Computed values

HSE06 hybrid DFT gives Mg2SeTe [R-3m] (at 1 GPa) a computed band gap of 1.15 eV.